Simulation summary

[r2SCAN+D3(BJ)-ATM] niobium tungsten molybdenum selenide Nb2WMoSe8 [P-6m2], neutral F_i center, 36-site supercell: electronic DOS in a window of about ±0.4 eV centered on the Fermi energy = 0.242 states/eV per atom
[MACE-MPA-0+D3(BJ) (machine-learned potential)] TeAsI [P21/m], free-standing 2D crystal, 1-layer slab: cleavage energy Ecl = 0.36 J/m2